Simulation summary

Within r2SCAN+D3(BJ), ordered In0.75Ga0.25Se (R3m) (-1.5% (0001) biaxial strain) is found to have a total energy per atom referenced to zero strain of 3.773 meV per atom and an average in-plane stress (tensile positive) of -1.460 GPa. Within Vashishta (force field), orthorhombic tridymite (SiO2) (C2221) (ε = -3% along [001], all other strain components zero) is found to have a total energy per atom referenced to zero strain of 1.918 meV per atom and a σ (uniaxial, tension positive) of -1.494 GPa. Cs3TeO4F (P-43m) (+3% biaxial strain in the (111) plane, other dimensions held) was studied in GGA-PBEsol, where its total energy per atom referenced to zero strain equals 6.911 meV per atom and its average in-plane stress (tensile positive) equals 1.299 GPa. Within vdW-DF-cx, Ge2As2Te5 (P-3m1) (under uniaxial strain of -2.25% in the [11-20] direction) is found to have a total energy per atom referenced to zero strain of 3.238 meV per atom and a σ (uniaxial, tension positive) of -1.712 GPa. cassiterite (SnO2) (applied [001]–[110] shear of +1.5%) was studied in GGA-PBEsol, where its total energy per atom referenced to zero strain equals 0.771 meV per atom and its shear stress component equals 1.345 GPa. Within r²SCAN, GaAl2P2As (I-4m2) (under uniaxial strain of +4.5% in the [110] direction) is found to have a total energy per atom referenced to zero strain of 12.80 meV per atom and a σ (uniaxial, tension positive) of 4.515 GPa. Within r²SCAN, ordered Mo0.75W0.25O3 (P1) (+3% (001) biaxial strain) is found to have a total energy per atom referenced to zero strain of 3.616 meV per atom. Within PET-OMAD-S (machine-learned potential), RbCaSbI6 (P312) (+0.75% (0001) biaxial strain) is found to have a total energy per atom referenced to zero strain of 0.354 meV per atom and an average in-plane stress (tensile positive) of 0.164 GPa.